| Compound | Symmetry | Functional | Density of states within about 0.4 eV of the Fermi energy [states/eV per atom] | Frequency of the highest optical mode at Γ in the computed cell [cm⁻¹] |
|---|---|---|---|---|
| Y2Co3Al | R-3m | r2SCAN | 1.032 | 364.0 |